ωB97M-V//PBE0-D3(BJ) gives the gas-phase reaction Ir(MeCp)(CO)2 + H2 → IrH(CO)2 + MeCpH (remark: not checked against measurements) a reaction enthalpy at 298 K of 210.8 kJ/mol, a Gibbs energy of reaction at 298 K and 1 bar of 190 kJ/mol, a Gibbs energy of reaction at 500 K and 1 bar of 175 kJ/mol and a Gibbs energy of reaction at 700 K and 1 bar of 161 kJ/mol. harmonic transition-state theory on r2SCAN+rVV10//rev-vdW-DF2 gives the reaction AlH3* + CuCl* → AlH3Cl* + Cu* on the Al-terminated θ-CuAl2(001) surface (remark: the same calculation in rev-vdW-DF2 missed its lab check on barriers; the saddle is only one stage's, and another may be higher; DFT didn't follow the whole path) a log10 of the forward rate constant in s⁻¹ (200 °C, per site at unit coverages) of 9.8, a log10 of the forward rate constant in s⁻¹ (300 °C, per site at unit coverages) of 10.4 and a log10 of the forward rate constant in s⁻¹ (400 °C, per site at unit coverages) of 10.9. PBE0-D3(BJ)//ωB97X-D3(BJ) gives the gas-phase dissociative ionization e⁻ + Te(tBu)2 → Te(tBu) + tBu⁺ + 2 e⁻ (remark: not checked against measurements) a thermochemical threshold energy at 0 K of 8.56 eV. r2SCAN+rVV10//PBE0-D3(BJ) gives the gas-phase reaction Ir(EtCp)(chd) → Ir(EtCp) + chd (chd: 1,3-cyclohexadiene) (remark: not checked against measurements) a reaction enthalpy at 298 K of 454.5 kJ/mol. RPBE ΔSCF on r2SCAN+rVV10 geometries gives a surface Mo atom (bonded to 10 Mo, and to C and Hf of the adsorbate; level with the adsorbate-free surface's top heavy atom; one of 2 alike) beside intact adsorbed HfCp2Me2 on bare Mo(110) surface (adsorption density 0.89 nm⁻²) (remark: its lab check passed, but had no case like this; partly dissociated, with a bond stretched by over 18%; at best metastable, as a reacted form is lower) a core-level Mo 3d5/2 binding energy (from the Fermi level, calibrated to one measured line) of 227.60 eV and a core-level Mo 3d5/2 binding-energy shift (relative to the substrate's own line) of -0.30 eV. DFT-r2SCAN gives an As DB with one Al, one Ga and one In back bond near the Al2O3/As-terminated In0.5Ga0.5As(001) interface (1.1 Å into the In0.5Ga0.5As from interface 1, the upper As-terminated (001) face of In0.5Ga0.5As against Al2O3, Fermi level at the VBM of In0.5Ga0.5As, against H2 molecules) (remark: one site in one model; not checked against measurements) a formation energy from the H-passivated site (charge +1) of 0.22 eV, a formation energy from the H-passivated site (charge 0) of 0.50 eV and a formation energy from the H-passivated site (charge -1) of 0.92 eV. DFT-HSE06 gives a substitutional Zr impurity at the C site in 4H-carborundum (4H, C k site, +2 charge state, off-center Zr) (remark: from a small supercell, whose images affect the defect strongly) an on-site force constant of Zr (softest direction) of 11.2 eV/Å², an on-site force constant of Zr (intermediate direction) of 21.9 eV/Å² and an on-site force constant of Zr (stiffest direction) of 39.3 eV/Å². harmonic transition-state theory on optB88-vdW//rev-vdW-DF2 predicts that the elementary step *SiH2I2 → *SiH2I + *I on the Si/Ti-terminated (131) facet of TiSi2 (C54 structure, a < b < c) (remark: the same calculation in rev-vdW-DF2 missed its lab check on barriers; an adsorbate has partly split; it probably has a faster way to split) has a log10 of the forward rate constant in s⁻¹ (200 °C) of 11.4, a log10 of the forward rate constant in s⁻¹ (300 °C) of 11.6 and a log10 of the forward rate constant in s⁻¹ (400 °C) of 11.7. RPBE on r2SCAN geometries gives Ag in an interstitial position in TiAlN2 (I41/amd, tetragonal) (atomically ordered alloy) (remark: not checked against measurements) a solution energy (against bulk Ag) of 11.16 eV. LDA on r2SCAN+rVV10 geometries predicts that a freestanding Hf0.5Zr0.5O2 membrane with (111) faces and 3 cation layers, derived from the centrosymmetric Pbcn polymorph (indexing cell: 4.9 × 5.7 × 5.2 Å, cation order: alternating Hf/Zr planes, adsorbates: none) (remark: not checked against measurements; it may have no barrier to the lower form; only metastable) has a surface energy (mean of both faces) of 1.49 J/m2, an energy relative to the bulk monoclinic (P21/c) phase of 942.5 meV per cation and a magnitude of the difference between its faces' vacuum levels of 0.08 eV. B2GP-PLYP-D3(BJ)//ωB97X-D3(BJ) predicts that GeFI2 → GeFI + I (gas phase) (remark: not checked against measurements) has a bond dissociation energy at 0 K of 0.89 eV. ωB97M-V//ωB97X-D3(BJ) gives the ionizing collision of an electron with a free SiH2FCl molecule producing SiH2Cl + F⁺ + 2e (remark: not checked against measurements) a thermochemical threshold energy at 0 K of 24.04 eV. HSE06-D3(BJ)//r2SCAN+rVV10 predicts that the reaction [C6H6N]* + MoCl5 → Cl* + [C6H6N]MoCl4 at a full inhibitor layer of aniline (bound by aniline + OH* → C6H6N* + H2O; 4.2 per nm²), less one molecule per cell, on Cu2O(100) with 5.6 bridging OH/nm² (model of native copper oxide) (1.43 nm² of surface per supercell) (remark: not checked against measurements; a structure isn't fully relaxed; from a constrained structure, not a true saddle; its electronic state is in doubt; the adsorbed precursor is ionized, so this holds only at about one per cell) has an activation barrier (from the adsorbed state) of 1.91 eV. r2SCAN on r2SCAN+rVV10 geometries predicts that reacted SiH2 (split into SiH (on Ir) and H (on Ir)) on bare Ir(111) surface (adsorption density 0.98 nm⁻²) (remark: other products may be lower) has a work function with the adsorbate of 5.15 eV. r2SCAN ΔSCF on r2SCAN+rVV10 geometries gives a surface Co atom (bonded to H and 9 Co; level with the adsorbate-free surface's top heavy atom; one of 2 alike) beside reacted SiH(NMe2)3 (split into C6H18N3Si (on Co) and H (on Co)) on bare Co(0001) surface (adsorption density 1.19 nm⁻²) (remark: its lab check passed, but had no case like this; its calibration, in a metal, may not carry over; other products may be lower; about the mean of a spin-split line) a core-level Co 2p3/2 binding energy (from the Fermi level, calibrated to one measured line) of 778.37 eV. DFT-HSE06 gives a substitutional C impurity at the O site in monoclinic zirconium(IV) oxide (P21/c, monoclinic) (charge +1, spin 1/2, on the O site with 3 Zr at a mean 2.09 Å, about C1 symmetry, nucleus: Zr with 6 O at 2.05 to 2.30 Å and 1 C at 2.50 Å, 2.5 Å from the atom with the most spin) (remark: this charge is never the stable one) a quadrupole coupling eQVzz/h of ⁹¹Zr of -31.7 MHz, a field-gradient asymmetry η of 0.68, a net spin on the atom (in its Voronoi cell) of 0.094 electrons, a net s spin on the atom (in its PAW sphere) of 0.014 electrons, a net p spin on the atom (in its PAW sphere) of 0.005 electrons and a net d spin on the atom (in its PAW sphere) of 0.057 electrons. scalar-relativistic Hartree-Fock gives an isolated neutral B–P atom pair (lowest potential curve found, separated-atom asymptote set to zero) (remark: not checked against measurements) an interaction energy (0.3 Å apart) of 842.5 eV, an interaction energy (0.35 Å apart) of 591.3 eV, an interaction energy (0.4 Å apart) of 422.6 eV, an interaction energy (0.45 Å apart) of 307.9 eV, an interaction energy (0.5 Å apart) of 228.9 eV and an interaction energy (0.6 Å apart) of 134.5 eV. RPBE//r2SCAN+rVV10 predicts that the reaction MeOH → OMe* + H* (dissociative adsorption) on Ru(0001)-(2×2)-O surface (0.25 ML, hcp sites) (slab model with a 1.01 nm² lateral cell) (remark: not checked against measurements) has an adsorption energy before reaction (negative if bound) of -0.25 eV, a reaction energy (from the separated reactants to the product) of 0.49 eV and a reaction energy (from the separated reactants to the product, at the best site found) of 0.05 eV. DFT-r2SCAN gives an La atom dissolved interstitially in amorphous Si2N2O (defect charge +1, ensemble average over cells) (remark: a learned potential made the glass; the guest binds to a flaw of the glass in some cells) a net spin moment (at the start of migration) of 0 μB, a distance from La to its nearest atom (at the start of migration) of 2.18 Å and a strain energy of the glass (at the start of migration) of 6.48 eV. B3LYP-D4/C-PCM with 12 explicit outer waters predicts that aqueous [MnCl4]²⁻ (tetrahedral, sextet) has a mean bond length from Mn to Cl of 2.402 Å, a number of hydrogen bonds donated to the outer waters of 0.00 and a number of hydrogen bonds accepted from the outer waters of 8. r2SCAN+rVV10 predicts that the reaction O-H* + Ti(OiPr)4 → O-Ti(OiPr)3* + iPrOH (first ligand exchange) on hydroxylated monoclinic HfO2(001), with 7.6 bridging OH per nm² (1.06 nm² cell) (remark: not checked against measurements) has an adsorption energy before reaction (negative if bound) of -2.52 eV, a reaction energy (from the separated reactants to the separated products) of -2.06 eV, a reaction energy (from the separated reactants to the separated products, at the best site found) of -2.43 eV, a reaction energy (from the separated reactants to the adsorbed products, before desorption) of -2.72 eV and a desorption energy of the gaseous product of 0.67 eV. DFT-HSE06 predicts that a N interstitial in boron nitride (F-43m, cubic) (charge +1, spin 1, about D2d symmetry, nucleus: N with 4 B at 1.52 to 1.58 Å, 2.25 Å from the atom with the most spin, mean of 8 alike) (remark: the sign means little, as η is near 1) has a quadrupole coupling eQVzz/h of ¹⁴N of -0.52 MHz and a field-gradient asymmetry η of 0.91. ωB97M-V/C-PCM//B3LYP-D4 predicts that the reaction in water in which the HO2⁻ anion oxidizes the Si–H bond of SiHF2-H (+3 explicit H₂O, c(etchant) = 1 mol/L, stepwise oxidation, alternative to the most favorable path found) (remark: this method missed its lab check; rough, as a constrained structure stands in for a saddle; probably too high, as this functional overestimates saddles with a long O-O bond) has a Gibbs energy barrier at 25 °C (largest rise from the reactants or any minimum reached first) of 86.4 kJ/mol. LAK ΔSCF on r2SCAN geometries gives an O atom (of a hydroxyl; neighbours Ga at 1.85 Å (which has 4 O), In at 2.21 Å (5 O); H at 0.967 Å; 0.97 Å from the defect) at interstitial H (charge +1; as a hydroxyl; nearest metals Ga at 2.5 Å, In at 2.7 Å, Zn at 3.0 Å, In at 3.2 Å and Ga at 3.6 Å) in InGaZnO4 quenched into the amorphous state at 270 K ps⁻¹ (remark: a learned potential made the glass; without the cell's charged background, about 0.2 eV higher per unit of positive charge) a core-level O 1s binding-energy shift (relative to its element's mean in the defect-free film) of 2.27 eV. HISS predicts that ordinary oxygen site in the vicinity of the interface of amorphous HfO2 on amorphous InGaZn4O7 (6.6 Å into the amorphous InGaZn4O7 from interface 2, total charge +1, reaction: O-H → H on another O, sought towards the channel's middle) (remark: one path at one site in one model; not checked against measurements) has a forward barrier of 0.26 eV, a reverse barrier of 0.49 eV and a reaction energy (final less initial state) of -0.23 eV. ωB97M-V//PBE0-D3(BJ) predicts that the gas-phase reaction Zn(OMe)2 → Zn(OMe) + OMe (remark: not checked against measurements) has a bond dissociation enthalpy at 298 K of 337.0 kJ/mol, a Gibbs energy of reaction at 298 K and 1 bar of 289 kJ/mol, a Gibbs energy of reaction at 500 K and 1 bar of 254 kJ/mol and a Gibbs energy of reaction at 700 K and 1 bar of 220 kJ/mol. r2SCAN+rVV10 gives a single Ru adatom on suspended graphene with a six-atom vacancy formed by removing one hexagonal ring (in its adsorbed configuration) a Bader charge of Ru of 0.81 e and a shortest Ru-C distance of 1.96 Å. PBE0-D3(BJ) predicts that the gas-phase reaction RuF4 → RuF3 + F (remark: not checked against measurements) has a bond dissociation enthalpy at 298 K of 341.7 kJ/mol and a reaction entropy at 298 K and 1 bar of 141 J/(mol K). optB86b-vdW predicts that a 180°-twisted (antiparallel) SnSe2 bilayer whose stacking slides from AbC AcB to AbC BaC (-2% equibiaxial strain, bottom-up stacking notation, uppercase anions) (remark: not checked against measurements) has a lattice constant (fixed at the lone layer's with this strain) of 3.754 Å, a change in the electrostatic potential step (vacuum above minus below) of -47.7 mV, a switchable 2D polarization (half the magnitude of the change in the vertical dipole per area) of 0.211 pC/m, a 2D elastic constant C11 of one layer of 73.5 N/m and a 2D elastic constant C12 of one layer of 20.2 N/m. r2SCAN on r2SCAN+rVV10 geometries gives a C atom (in CH3In; bonded to 3 H and In) of reacted InMe3 (split into CH3In (on Al and Ru) and 2 × CH3 (on Al and Ru)) on clean RuAl(110) surface (adsorption density 1.00 nm⁻²) (remark: other products may be lower; a charge-transfer final state, so the main line may lie higher) a Bader charge of C (with the core hole, counting its charge) of -1.18 e and an adsorbate's gain of Bader electrons with the core hole (which overstates the charge transfer) of 0.87. B2GP-PLYP-D3(BJ)//ωB97X-D3(BJ) predicts that the gas-phase dissociative ionization e⁻ + SnF4(OMe2) → SnF3(OMe2) + F⁺ + 2 e⁻ (remark: not checked against measurements) has a thermochemical threshold energy at 0 K of 22.10 eV. DFT-PBEsol predicts that Co on Al's site in α-Al2O3 (R-3c) (neutral) has a distance from Co to O (the 3 nearest O) of 1.92 Å, a stretching force constant between Co and O (the 3 nearest O) of 7.7 eV/Å², a distance from Co to O (the 4th to 6th nearest O) of 1.92 Å and a stretching force constant between Co and O (the 4th to 6th nearest O) of 7.0 eV/Å².